{"formula": "methyl-terminated amorphous SiO2 with residual OH (2.8 Si-CH3 and 1.4 OH per nm²), a model of SiOCH", "case": "reaction O-H* + MoCp2H2 → O-MoH2(C5H5)* + CpH (MoCp2H2 = bis(cyclopentadienyl)dihydridomolybdenum), supercell area 1.45 nm², p_gas = 10 Pa", "xc": "transition-state theory on HSE06-D3(BJ)//r2SCAN+rVV10", "remark": "r2SCAN+rVV10 missed its lab check on sticking probabilities; one patch of a glass that a learned potential made; the slab may have a lower form", "log10(net TOF / s⁻¹) at 150 °C, without competing reactions": -14.0, "log10(net TOF / s⁻¹) at 250 °C, without competing reactions": -11.6, "log10(net TOF / s⁻¹) at 350 °C, without competing reactions": -10.0, "log10(net TOF / s⁻¹) at 450 °C, without competing reactions": -8.9}
{"formula": "amorphous Si3N4, surface groups: 4.3 NH2/nm² + 4.3 NH/nm²", "case": "reaction N-H* + HfCp(NMe2)3 → N-Hf(C5H5)(NMe2)2* + HNMe2 (HfCp(NMe2)3 = (cyclopentadienyl)tris(dimethylamido)hafnium) at a full inhibitor layer of 1,2,4-triazole (bound by triazole + NH2* → C2H2N3* + NH3; 3.4 per nm²), less one molecule per cell,, supercell area 1.16 nm², p_gas = 10 Pa", "xc": "transition-state theory on r2SCAN+rVV10", "remark": "not checked against measurements; a lower path may exist; an unconfirmed saddle; its edge-sharing tetrahedra may be unusually reactive; one patch of a glass that a learned potential made; the slab has a lower form; with estimated vibrations", "log10(net TOF / s⁻¹) at 150 °C, without competing reactions": -10.5, "log10(net TOF / s⁻¹) at 250 °C, without competing reactions": -9.6, "log10(net TOF / s⁻¹) at 350 °C, without competing reactions": -8.9}